Calculated properties

compound  case  theory  remark  result
Ga-O bond-breaking step in the aqueous HF etching of In, Ga, Zn or Sn oxide (e.g. IGZO or ITO, modeled by the Ga(OH)2(H2O)-OZn(OH)(H2O)2 cluster)  3 further explicit waters, etchant at 1 mol/L, a path on which the metal first binds the new group  LC-ωPBE-D3(BJ)/SMD//B3LYP-D4  this method missed its lab check; includes the metal's uptake of water; the metal may hold too few waters; forms with a further bridge, which can be much lower, were left out  ΔG_RC relative to isolated reactants (T = 25 °C) -31.2 kJ mol⁻¹; ΔG_TS1 relative to the sum of the isolated reactants (Ga–F bond making, T = 25 °C) -2.0 kJ mol⁻¹; Gibbs free energy of TS2 (Ga–O bond cleavage) relative to the separated reactants at 25 °C 8.1 kJ mol⁻¹
the aqueous cleavage of the Si-O bond of Si(OH)3-OH by HF  6 further explicit waters, etchant at 1 mol/L, associative path  r²SCAN-D4/SMD//B3LYP-D4  this method missed its lab check  ΔG_RC relative to isolated reactants (T = 25 °C) 8.8 kJ mol⁻¹; ΔG_TS1 relative to the sum of the isolated reactants (Si–F bond making, T = 25 °C) 49.5 kJ mol⁻¹; relative free energy ΔG of the adduct IM1 at 25 °C (separated reactants taken as zero) 29.6 kJ mol⁻¹; relative free energy at 25 °C of the adduct formed as the second intermediate, with the sum of the isolated reactants set to zero 18.0 kJ mol⁻¹; ΔG(TS3, Si–O cleavage) vs. separated reactants at 25 °C 24.6 kJ mol⁻¹; Gibbs free energy of the product complex relative to the separated reactants at 25 °C -7.6 kJ mol⁻¹
aqueous reaction between the OH⁻ anion and Si(SiH3)3-H (a cluster analogue of silicon) that breaks the Si–H bond  4 further explicit waters, etchant at 1 mol/L, associative path  r²SCAN-D4/SMD//B3LYP-D4  this method missed its lab check  ΔG_RC relative to isolated reactants (T = 25 °C) 26.7 kJ mol⁻¹; ΔG_TS1 relative to the sum of the isolated reactants (Si–O bond making, T = 25 °C) 53.4 kJ mol⁻¹; ΔG_IM relative to the sum of the isolated reactants (adduct intermediate, T = 25 °C) 43.2 kJ mol⁻¹; free energy of the second transition state (Si–H bond breaking and hydrogen transfer) with respect to the isolated reactants at 25 °C 65.1 kJ mol⁻¹; Gibbs free energy of the product complex relative to the separated reactants at 25 °C -53.9 kJ mol⁻¹
Si–O bond cleavage in SiH2(GeH3)-OH (a cluster model of SiGe) by HF2⁻ in aqueous solution  3 further explicit waters, etchant at 1 mol/L, associative path  LC-ωPBE-D3(BJ)/SMD//B3LYP-D4  this method missed its lab check  ΔG_RC relative to isolated reactants (T = 25 °C) 22.9 kJ mol⁻¹; relative free energy ΔG of the adduct IM1 at 25 °C (separated reactants taken as zero) 35.0 kJ mol⁻¹; free energy at 25 °C of the second activated complex (2 hydrogen transfers) relative to the sum of the individual reactant free energies 41.3 kJ mol⁻¹; relative free energy at 25 °C of the adduct formed as the second intermediate, with the sum of the isolated reactants set to zero 19.8 kJ mol⁻¹; Gibbs free energy of the product complex relative to the separated reactants at 25 °C 0.3 kJ mol⁻¹
H2SO4-induced splitting of Ti(OH)3-OTi(OH)3 (TiO2 model cluster) at its Ti–O bond under aqueous conditions  3 further explicit waters, etchant at 1 mol/L, its parts already together, a path on which the metal first binds the new group  ωB97M-V/C-PCM//B3LYP-D4  this method missed its lab check; includes the metal's uptake of water; the metal may hold too few waters; forms with a further bridge, which can be much lower, were left out  ΔG_RC relative to isolated reactants (T = 25 °C) -42.2 kJ mol⁻¹; ΔG of the first intermediate (bond unbroken, new non-aqua ligand on the metal) vs. separated reactants at 25 °C -70.4 kJ mol⁻¹; Gibbs free energy of the second transition state (H transfer) relative to the separated reactants at 25 °C -40.2 kJ mol⁻¹; relative Gibbs energy ΔG of INT2 (bond uncleaved, incoming non-water group bound to the metal, 25 °C, separated reactants as zero) -55.0 kJ mol⁻¹; ΔG(TS3, Ti–O cleavage) vs. separated reactants at 25 °C -30.7 kJ mol⁻¹; Gibbs free energy of the product complex relative to the separated reactants at 25 °C -31.4 kJ mol⁻¹
aqueous cleavage of the Si-O bond of SiF-O at a corner of the cube Si8O12, whose other corners bear H (a cluster model of SiO2) by HF with H3O⁺  3 further explicit waters, etchant at 1 mol/L, its parts already together, associative path  ωB97M-V/C-PCM//B3LYP-D4  this method missed its lab check  ΔG_RC relative to isolated reactants (T = 25 °C) 43.3 kJ mol⁻¹; activation free energy ΔG‡ from the isolated reactants to TS1 at 25 °C (H transfer with formation of the Si-F bond) 89.0 kJ mol⁻¹; ΔG_IM relative to the sum of the isolated reactants (adduct intermediate, T = 25 °C) 80.7 kJ mol⁻¹; G_rel of transition state 2 (H transfer and Si–O bond rupture, 25 °C, zero at the isolated reactants) 79.1 kJ mol⁻¹; Gibbs free energy of the product complex relative to the separated reactants at 25 °C 23.7 kJ mol⁻¹
the aqueous cleavage of the Ti-O bond of Ti(OH)F2-OTi(OH)3 (a cluster model of TiO2) by OH⁻  3 further explicit waters, etchant at 1 mol/L, hydrolysis  ωB97M-V/C-PCM//B3LYP-D4  this method missed its lab check; includes the metal's uptake of water; the metal may hold too few waters; forms with a further bridge, which can be much lower, were left out  ΔG_RC relative to isolated reactants (T = 25 °C) -95.3 kJ mol⁻¹; ΔG‡ (Ti–O cleavage, 25 °C, vs. separated reactants) -47.9 kJ mol⁻¹; Gibbs free energy of the product complex relative to the separated reactants at 25 °C -66.3 kJ mol⁻¹
acid hydrolysis of the Si–N bond in the silicon nitride cluster model SiF3-N(SiH3)2 by H3O⁺ in aqueous solution  no further explicit waters, etchant at 1 mol/L, associative path  r²SCAN-D4/SMD//B3LYP-D4  this method missed its lab check; with so few waters the separated reactants lie too high, so the etchant seems too reactive  ΔG_RC relative to isolated reactants (T = 25 °C) 30.2 kJ mol⁻¹; ΔG_TS1 relative to the sum of the isolated reactants (Si–O bond making, T = 25 °C) 51.0 kJ mol⁻¹; ΔG_IM relative to the sum of the isolated reactants (adduct intermediate, T = 25 °C) 16.6 kJ mol⁻¹; G_rel of transition state 2 (H transfer and Si–N bond rupture, 25 °C, zero at the isolated reactants) 90.0 kJ mol⁻¹; Gibbs free energy of the product complex relative to the separated reactants at 25 °C -45.6 kJ mol⁻¹
wet-etch step cleaving the Ge-H bond of Ge(GeH3)3-H (Ge cluster model) with HF2⁻ and NH4⁺ in water  3 further explicit waters, etchant at 1 mol/L, its parts already together, direct path with no adduct  LC-ωPBE-D3(BJ)/SMD//B3LYP-D4  this method missed its lab check  ΔG_RC relative to isolated reactants (T = 25 °C) 14.9 kJ mol⁻¹; G(TS) − ΣG(isolated reactants) at 25 °C for Ge–F formation and Ge–H scission with H transfer 135.9 kJ mol⁻¹; Gibbs free energy of the product complex relative to the separated reactants at 25 °C 23.0 kJ mol⁻¹
the aqueous cleavage of the Ti-O bond of Ti(OSiH3)2(OH)-OSiH3 (a cluster model of a silicate of Ti) by HCl  3 further explicit waters, etchant at 1 mol/L, its parts already together, a path on which the metal first binds the new group  ωB97M-V/C-PCM//B3LYP-D4  this method missed its lab check; includes the metal's uptake of water; the metal may hold too few waters; forms with a further bridge, which can be much lower, were left out  ΔG_RC relative to isolated reactants (T = 25 °C) -29.7 kJ mol⁻¹; ΔG_TS1 relative to the sum of the isolated reactants (Ti–Cl bond making, T = 25 °C) 18.9 kJ mol⁻¹; Gibbs energy with respect to the infinitely separated reactants of the intermediate with the bond intact and a new group other than water coordinated to the metal at 25 °C -1.4 kJ mol⁻¹; Gibbs free energy of TS2 (Ti–O bond cleavage) relative to the separated reactants at 25 °C 28.2 kJ mol⁻¹; Gibbs free energy of the product complex relative to the separated reactants at 25 °C 0.3 kJ mol⁻¹
aqueous oxidation of the Si-As bond of SiH2(OH)-AsH2 (a cluster model of arsenic-doped silicon) by H2O2 with HCl  3 further explicit waters, etchant at 1 mol/L, its parts already together, multistep oxidation  r²SCAN-D4/SMD//B3LYP-D4  this method missed its lab check  ΔG_RC relative to isolated reactants (T = 25 °C) 15.7 kJ mol⁻¹; relative free energy ΔG of the adduct IM1 at 25 °C (separated reactants taken as zero) 43.7 kJ mol⁻¹; Gibbs free energy of the second transition state (H transfer) relative to the separated reactants at 25 °C 39.4 kJ mol⁻¹; relative free energy at 25 °C of the adduct formed as the second intermediate, with the sum of the isolated reactants set to zero 44.6 kJ mol⁻¹; G_rel(TS3) referenced to separated reactants, As-O bond making, Si-As and O-O bond breaking plus H transfer, 25 °C 52.6 kJ mol⁻¹; Gibbs free energy of the product complex relative to the separated reactants at 25 °C -370.8 kJ mol⁻¹
aqueous cleavage of the Si-O bond of Si(OH)3-OC(O)CH3 (a cluster model of deposited SiO2) by water  3 further explicit waters, in pure water, associative path  ωB97M-V/SMD//B3LYP-D4  this method missed its lab check  ΔG_RC relative to isolated reactants (T = 25 °C) 8.7 kJ mol⁻¹; ΔG_TS1 relative to the sum of the isolated reactants (Si–O bond making, T = 25 °C) 38.1 kJ mol⁻¹; ΔG_IM relative to the sum of the isolated reactants (adduct intermediate, T = 25 °C) 28.5 kJ mol⁻¹; Gibbs free energy of the product complex relative to the separated reactants at 25 °C -7.3 kJ mol⁻¹
Ti-O bond breaking by H2O in the water-solvated Ti(OH)3-OTi(OH)3 cluster model of TiO2  6 further explicit waters, in pure water, hydrolysis  ωB97M-V/SMD//B3LYP-D4  this method missed its lab check; includes the metal's uptake of water; the metal may hold too few waters; forms with a further bridge, which can be much lower, were left out  ΔG_RC relative to isolated reactants (T = 25 °C) -7.9 kJ mol⁻¹; ΔG‡ (Ti–O cleavage, 25 °C, vs. separated reactants) 25.5 kJ mol⁻¹; Gibbs free energy of the product complex relative to the separated reactants at 25 °C 25.0 kJ mol⁻¹
reaction of H3O⁺(aq) with the SiO2 model cluster Si(OSiH3)(OH)2-OSiH3 that hydrolyzes the Si–O bond  6 further explicit waters, etchant at 1 mol/L, associative path  LC-ωPBE-D3(BJ)/SMD//B3LYP-D4  this method missed its lab check; probably too high, as the hydronium must stay beside the bond  ΔG_RC relative to isolated reactants (T = 25 °C) 21.8 kJ mol⁻¹; relative free energy ΔG of the adduct IM1 at 25 °C (separated reactants taken as zero) 70.1 kJ mol⁻¹; Gibbs free energy of the second transition state (H transfer) relative to the separated reactants at 25 °C 79.6 kJ mol⁻¹; relative free energy at 25 °C of the adduct formed as the second intermediate, with the sum of the isolated reactants set to zero 79.7 kJ mol⁻¹; Gibbs free energy of the product complex relative to the separated reactants at 25 °C 38.3 kJ mol⁻¹
aqueous scission of the silicon–germanium bond in SiH2(OH)-GeH3 (a molecular model for SiGe) by HF in the presence of H3O⁺  3 further explicit waters, etchant at 1 mol/L, its parts already together, associative path  ωB97M-V/SMD//B3LYP-D4  this method missed its lab check  ΔG_RC relative to isolated reactants (T = 25 °C) 26.8 kJ mol⁻¹; activation free energy ΔG‡ from the isolated reactants to TS1 at 25 °C (H transfer with formation of the Si-F bond) 67.5 kJ mol⁻¹; ΔG_IM relative to the sum of the isolated reactants (adduct intermediate, T = 25 °C) 65.2 kJ mol⁻¹; Gibbs free energy ΔG at 25 °C of the second transition state, involving cleavage of the Si–Ge bond and 2 hydrogen transfers, referenced to infinitely separated reactants 83.8 kJ mol⁻¹; Gibbs free energy of the product complex relative to the separated reactants at 25 °C -91.0 kJ mol⁻¹
aqueous oxidation of the Si-As bond of SiF3-AsH2 (a cluster model of arsenic-doped silicon) by H2O2  3 further explicit waters, etchant at 1 mol/L, multistep oxidation  ωB97M-V/SMD//B3LYP-D4  this method missed its lab check  ΔG_RC relative to isolated reactants (T = 25 °C) 33.2 kJ mol⁻¹; activation free energy ΔG‡ from the isolated reactants to TS1 at 25 °C (H transfer with formation of the Si-O bond) 41.3 kJ mol⁻¹; ΔG_IM relative to the sum of the isolated reactants (adduct intermediate, T = 25 °C) 35.1 kJ mol⁻¹; Gibbs free energy change from the free reactants to the second transition state (As–O bond forms as the Si–As and O–O bonds break and hydrogen is transferred) at 25 °C 72.9 kJ mol⁻¹; Gibbs free energy of the product complex relative to the separated reactants at 25 °C -379.4 kJ mol⁻¹
H3PO4-induced splitting of Si(OSiH3)F2-OSiH3 (SiO2 model cluster) at its Si–O bond under aqueous conditions  no further explicit waters, etchant at 1 mol/L, associative path  LC-ωPBE-D3(BJ)/SMD//B3LYP-D4  this method missed its lab check  ΔG_RC relative to isolated reactants (T = 25 °C) 26.3 kJ mol⁻¹; ΔG_TS1 relative to the sum of the isolated reactants (Si–O bond making, T = 25 °C) 44.6 kJ mol⁻¹; ΔG_IM relative to the sum of the isolated reactants (adduct intermediate, T = 25 °C) 34.1 kJ mol⁻¹; G_rel of transition state 2 (H transfer and Si–O bond rupture, 25 °C, zero at the isolated reactants) 57.1 kJ mol⁻¹; Gibbs free energy of the product complex relative to the separated reactants at 25 °C 38.7 kJ mol⁻¹
aqueous-phase Si–Sb bond cleavage of SiF3–SbH2 by the OH⁻ anion (cluster model of Si doped with Sb)  3 further explicit waters, etchant at 1 mol/L, associative path  ωB97M-V/C-PCM//B3LYP-D4  this method missed its lab check  ΔG_RC relative to isolated reactants (T = 25 °C) 44.3 kJ mol⁻¹; relative free energy ΔG of the adduct IM1 at 25 °C (separated reactants taken as zero) -77.1 kJ mol⁻¹; Gibbs free energy of TS2 (Si–Sb bond cleavage) relative to the separated reactants at 25 °C -57.2 kJ mol⁻¹; Gibbs energy of the 2nd intermediate with respect to the infinitely separated reactants at 25 °C (bond ruptured, new group attached to the centre) -77.8 kJ mol⁻¹; Gibbs free energy change ΔG from the free reactants to the 3rd intermediate (bond broken, central atom bearing a new group) at 25 °C -59.4 kJ mol⁻¹; Gibbs free energy of the fourth transition state (H transfer) relative to the separated reactants at 25 °C -49.4 kJ mol⁻¹
reaction of the F⁻ anion with Si(OH)2F–OSi(OH)3 (model compound for SiO2) that cleaves the Si–O linkage in water  6 further explicit waters, etchant at 1 mol/L, associative path  LC-ωPBE-D3(BJ)/SMD//B3LYP-D4  this method missed its lab check  ΔG_RC relative to isolated reactants (T = 25 °C) -13.2 kJ mol⁻¹; ΔG_TS1 relative to the sum of the isolated reactants (Si–F bond making, T = 25 °C) 16.1 kJ mol⁻¹; ΔG_IM relative to the sum of the isolated reactants (adduct intermediate, T = 25 °C) -13.2 kJ mol⁻¹; Gibbs free energy of TS2 (Si–O bond cleavage) relative to the separated reactants at 25 °C 49.9 kJ mol⁻¹; Gibbs free energy of the product complex relative to the separated reactants at 25 °C -2.0 kJ mol⁻¹
aqueous cleavage of the Si-O bond of Si(OH)2-O in the ring Si(OH)2O(SiH2O)3 (a cluster model of SiO2) by HF with HCl  3 further explicit waters, etchant at 1 mol/L, its parts already together, associative path  ωB97M-V/C-PCM//B3LYP-D4  this method missed its lab check  ΔG_RC relative to isolated reactants (T = 25 °C) 24.1 kJ mol⁻¹; Gibbs energy change at 25 °C on going from the separated reactants to transition state 1 (Si-F formation accompanied by 3 H transfers) 58.0 kJ mol⁻¹; relative free energy ΔG of the adduct IM1 at 25 °C (separated reactants taken as zero) 15.3 kJ mol⁻¹; Gibbs free energy of the second transition state (H transfer) relative to the separated reactants at 25 °C 55.6 kJ mol⁻¹; relative free energy at 25 °C of the adduct formed as the second intermediate, with the sum of the isolated reactants set to zero 40.0 kJ mol⁻¹; Int3 adduct free energy vs. free reactants (25 °C) 41.7 kJ mol⁻¹
the aqueous cleavage of the Si-O bond of Si(CH3)(OH)2-OSiH3 (a cluster model of a low-k organosilicate) by HF2⁻  no further explicit waters, etchant at 1 mol/L, associative path  LC-ωPBE-D3(BJ)/SMD//B3LYP-D4  this method missed its lab check; with so few waters the separated reactants lie too high, so the etchant seems too reactive  ΔG_RC relative to isolated reactants (T = 25 °C) -0.3 kJ mol⁻¹; ΔG_TS1 relative to the sum of the isolated reactants (Si–F bond making, T = 25 °C) 48.3 kJ mol⁻¹; ΔG_IM relative to the sum of the isolated reactants (adduct intermediate, T = 25 °C) 36.8 kJ mol⁻¹; Gibbs free energy of TS2 (Si–O bond cleavage) relative to the separated reactants at 25 °C 47.7 kJ mol⁻¹; Gibbs free energy of the product complex relative to the separated reactants at 25 °C 7.9 kJ mol⁻¹
aqueous cleavage of the Si-Si bond of Si(OH)-Si at a corner of a ten-atom cage cut from silicon and capped with H, as on a (111) face (a cluster model of silicon) by water (helped by H3PO4)  3 further explicit waters, etchant at 1 mol/L, associative path  ωB97M-V/C-PCM//B3LYP-D4  this method missed its lab check  ΔG_RC relative to isolated reactants (T = 25 °C) 12.5 kJ mol⁻¹; activation free energy ΔG‡ from the isolated reactants to TS1 at 25 °C (H transfer with formation of the Si-O bond) 95.0 kJ mol⁻¹; relative free energy ΔG of the adduct IM1 at 25 °C (separated reactants taken as zero) 89.4 kJ mol⁻¹; Gibbs energy of the 2nd intermediate with respect to the infinitely separated reactants at 25 °C (bond ruptured, new group attached to the centre) 102.4 kJ mol⁻¹; Gibbs free energy of the product complex relative to the separated reactants at 25 °C -52.2 kJ mol⁻¹
aqueous cleavage of the Si-O bond of Si(OH)F2-OH by HF2⁻ with NH4⁺  3 further explicit waters, etchant at 1 mol/L, its parts already together, associative path  r²SCAN-D4/SMD//B3LYP-D4  this method missed its lab check  ΔG_RC relative to isolated reactants (T = 25 °C) 2.5 kJ mol⁻¹; activation free energy ΔG‡ from the isolated reactants to TS1 at 25 °C (H transfer with formation of the Si-F bond) 22.8 kJ mol⁻¹; relative free energy ΔG of the adduct IM1 at 25 °C (separated reactants taken as zero) -14.2 kJ mol⁻¹; relative free energy at 25 °C of the adduct formed as the second intermediate, with the sum of the isolated reactants set to zero -2.2 kJ mol⁻¹; ΔG(TS3, Si–O cleavage) vs. separated reactants at 25 °C 21.3 kJ mol⁻¹; Gibbs free energy of the product complex relative to the separated reactants at 25 °C -23.6 kJ mol⁻¹
Si-Si scission by HF2⁻(aq) (Si model cluster: SiH(SiH3)2-SiH3)  6 further explicit waters, etchant at 1 mol/L, associative path  ωB97M-V/C-PCM//B3LYP-D4  this method missed its lab check  ΔG_RC relative to isolated reactants (T = 25 °C) 37.3 kJ mol⁻¹; ΔG_TS1 relative to the sum of the isolated reactants (Si–F bond making, T = 25 °C) 84.3 kJ mol⁻¹; relative free energy ΔG of the adduct IM1 at 25 °C (separated reactants taken as zero) 72.0 kJ mol⁻¹; Gibbs energy of the 2nd intermediate with respect to the infinitely separated reactants at 25 °C (bond ruptured, new group attached to the centre) 116.9 kJ mol⁻¹; G(TS3, 2 H transfers) − ΣG(isolated reactants) at 25 °C 127.5 kJ mol⁻¹; Gibbs free energy of the product complex relative to the separated reactants at 25 °C -39.8 kJ mol⁻¹
HF-induced splitting of Al(NH2)2(NH3)-NHAl(NH2)2(NH3) (AlN model cluster) at its Al–N bond under aqueous conditions  3 further explicit waters, etchant at 1 mol/L, a path on which the metal first binds the new group  PBE0-D3(BJ)/SMD//B3LYP-D4  this method missed its lab check; includes the metal's uptake of water; the metal may hold too few waters; forms with a further bridge, which can be much lower, were left out  ΔG_RC relative to isolated reactants (T = 25 °C) -249.2 kJ mol⁻¹; ΔG_TS1 relative to the sum of the isolated reactants (Al–F bond making, T = 25 °C) -198.5 kJ mol⁻¹; Gibbs energy with respect to the infinitely separated reactants of the intermediate with the bond intact and a new group other than water coordinated to the metal at 25 °C -246.1 kJ mol⁻¹; Gibbs free energy of TS2 (Al–N bond cleavage) relative to the separated reactants at 25 °C -200.8 kJ mol⁻¹; Gibbs free energy of the product complex relative to the separated reactants at 25 °C -259.6 kJ mol⁻¹
oxidative attack of the ClO⁻ ion in water on the Si–Si bond of Si(OH)2-Si at a (100)-type edge of the hydrogen-terminated Si10 cage model of silicon  3 further explicit waters, etchant at 1 mol/L, one-step oxidation  PBE0-D3(BJ)/SMD//B3LYP-D4  this method missed its lab check  ΔG_RC relative to isolated reactants (T = 25 °C) 8.4 kJ mol⁻¹; Gibbs energy of the transition state relative to the separated reactants (2 Si-O bonds form, Si-Si breaks and O-Cl breaks, 25 °C) 39.1 kJ/mol; Gibbs free energy of the product complex relative to the separated reactants at 25 °C -464.2 kJ mol⁻¹
Si-Si back-bond oxidation of edge SiHF-Si on an H-saturated Si10 cluster mimicking a (100) silicon face, by H2O2 and HCl in water  3 further explicit waters, etchant at 1 mol/L, its parts already together, one-step oxidation  ωB97M-V/C-PCM//B3LYP-D4  this method missed its lab check  ΔG_RC relative to isolated reactants (T = 25 °C) 34.4 kJ mol⁻¹; ΔG_TS relative to separated reactants, 3 Si-O bond formations, Si-Si scission, O-O scission and transfer of 2 H, 25 °C 94.9 kJ mol⁻¹; Gibbs free energy of the product complex relative to the separated reactants at 25 °C -483.7 kJ mol⁻¹
aqueous hydrolysis of the silicon model compound SiH(SiH3)2-SiH3 at the Si-Si bond  2 further explicit waters, in pure water, direct path with no adduct  PBE0-D3(BJ)/SMD//B3LYP-D4  this method missed its lab check  ΔG_RC relative to isolated reactants (T = 25 °C) 23.0 kJ mol⁻¹; free energy of the activated complex relative to the isolated reactants, Si-O bond forming as the Si-Si bond breaks with H transfer, 25 °C 147.9 kJ mol⁻¹; Gibbs free energy of the product complex relative to the separated reactants at 25 °C -12.2 kJ mol⁻¹
Nb–N bond scission by HF(aq) in the NbO(OH)2-NHNbO(OH)2 cluster model of an oxidized Nb nitride surface  3 further explicit waters, etchant at 1 mol/L, a path on which the metal first binds the new group  r²SCAN-D4/SMD//B3LYP-D4  this method missed its lab check; includes the metal's uptake of water; the metal may hold too few waters; forms with a further bridge, which can be much lower, were left out  ΔG_RC relative to isolated reactants (T = 25 °C) -64.6 kJ mol⁻¹; ΔG_TS1 relative to the sum of the isolated reactants (Nb–F bond making, T = 25 °C) -54.3 kJ mol⁻¹; ΔG of the first intermediate (bond unbroken, new non-aqua ligand on the metal) vs. separated reactants at 25 °C -60.5 kJ mol⁻¹; relative Gibbs energy ΔG of INT2 (bond uncleaved, incoming non-water group bound to the metal, 25 °C, separated reactants as zero) -103.2 kJ mol⁻¹; free energy of the third transition state (Nb-N bond breaking with hydrogen transfer) with respect to the isolated reactants at 25 °C -75.5 kJ mol⁻¹; Gibbs free energy of the product complex relative to the separated reactants at 25 °C -154.0 kJ mol⁻¹
Ge–O bond cleavage in Ge(OH)3-OGe(OH)3 (a cluster model of GeO2) by HF2⁻ in aqueous solution  4 further explicit waters, etchant at 1 mol/L, associative path  r²SCAN-D4/SMD//B3LYP-D4  this method missed its lab check  ΔG_RC relative to isolated reactants (T = 25 °C) -11.4 kJ mol⁻¹; ΔG_TS1 relative to the sum of the isolated reactants (Ge–F bond making, T = 25 °C) 7.0 kJ mol⁻¹; relative free energy ΔG of the adduct IM1 at 25 °C (separated reactants taken as zero) -13.2 kJ mol⁻¹; relative free energy at 25 °C of the adduct formed as the second intermediate, with the sum of the isolated reactants set to zero -8.1 kJ mol⁻¹; ΔG(TS3, Ge–O cleavage) vs. separated reactants at 25 °C 6.5 kJ mol⁻¹; Gibbs free energy of the product complex relative to the separated reactants at 25 °C -34.3 kJ mol⁻¹
oxidation of the Si–Ge bond in SiH(OH)2-GeH3 (a cluster model of SiGe) by aqueous H2O2 in the presence of HCl  3 further explicit waters, etchant at 1 mol/L, its parts already together, multistep oxidation  LC-ωPBE-D3(BJ)/SMD//B3LYP-D4  this method missed its lab check  ΔG_RC relative to isolated reactants (T = 25 °C) 19.3 kJ mol⁻¹; activation free energy ΔG‡ from the isolated reactants to TS1 at 25 °C (H transfer with formation of the Si-O bond) 49.5 kJ mol⁻¹; relative free energy ΔG of the adduct IM1 at 25 °C (separated reactants taken as zero) 47.8 kJ mol⁻¹; Gibbs free energy of the second transition state (H transfer) relative to the separated reactants at 25 °C 49.5 kJ mol⁻¹; relative free energy at 25 °C of the adduct formed as the second intermediate, with the sum of the isolated reactants set to zero 50.7 kJ mol⁻¹; G_rel(TS3) referenced to separated reactants, Ge-O bond making, Si-Ge and O-O bond breaking plus H transfer, 25 °C 102.7 kJ mol⁻¹
the aqueous cleavage of the W-O bond of WO2(OH)-OWO2OH (a cluster model of WO3) by HO2⁻ (keeping its O-O bond)  3 further explicit waters, etchant at 1 mol/L, a path on which the metal first binds the new group  ωB97M-V/C-PCM//B3LYP-D4  this method missed its lab check; includes the metal's uptake of water; the metal may hold too few waters; forms with a further bridge, which can be much lower, were left out  ΔG_RC relative to isolated reactants (T = 25 °C) -157.3 kJ mol⁻¹; ΔG_TS1 relative to the sum of the isolated reactants (W–O bond making, T = 25 °C) -150.9 kJ mol⁻¹; Gibbs energy with respect to the infinitely separated reactants of the intermediate with the bond intact and a new group other than water coordinated to the metal at 25 °C -142.7 kJ mol⁻¹; Gibbs free energy of TS2 (W–O bond cleavage) relative to the separated reactants at 25 °C -108.6 kJ mol⁻¹; Gibbs free energy of the product complex relative to the separated reactants at 25 °C -125.9 kJ mol⁻¹